Simulation summary

| Compound | Symmetry | System | Functional | Remark | me* [m_0] |
|---|---|---|---|---|---|
| monoclinic ordered Sn0.25Ge0.75Se | Pm | - | LDA | - | 0.18 |
| tetragonal AlScLu2O6 | I4/m | P = 4 GPa | PBEsol | - | 0.91 |
| rhombohedral GaAlInScO6 | R3 | biaxially strained by -0.75% in the (0001) plane | PBEsol | - | 0.35 |
| cubic TiAlBaLaO6 | F-43m | constrained to the LaPbAlTiO6 lattice | SCAN | doubtful | 1.51 |
| monoclinic CdMg2O3 | C2/m | - | PBEsol | - | 0.26 |
| monoclinic ordered YBiSe1.5Te1.5 | Cm | - | r2SCAN+D3(BJ) | - | 0.27 |
| Sc2GaAlO6 | R3 | -3% biaxial strain in the (0001) plane | PBEsol | doubtful | 2.26 |
| Bi2ScAlO6 | P4/mmm | - | SCAN | - | 0.17 |
| orthorhombic TiHfPbSrO6 | Pmmm | biaxially strained by +1.5% in the (001) plane | LDA | - | 0.67 |
| hexagonal MgO | P63mc | - | LDA | - | 0.31 |
| orthorhombic Zn2Hg2PbS5 | Imm2 | constrained to the CdHg2Zn2S5 lattice | revTPSS | - | 0.41 |
| monoclinic ordered Cd0.25Hg0.25Zn0.5S | Cm | biaxially strained by -1.2% in the (010) plane | r2SCAN | - | 0.15 |
| ordered chalcopyrite SnZnP2 | - | biaxially strained by +2.4% in the (100) plane | PBEsol | - | 0.06 |
| rhombohedral ordered Sc0.4In0.2Ga0.4N | R-3m | - | optB88-vdW | - | 0.33 |
| monoclinic Tl3AsSe2S | Cm | uniaxial strain ε = +1.6% along [001] | r2SCAN | - | 0.39 |
| tetragonal AlBN2 | P-4m2 | biaxially strained by -2.4% in the (001) plane | LDA (VWN) | - | 0.50 |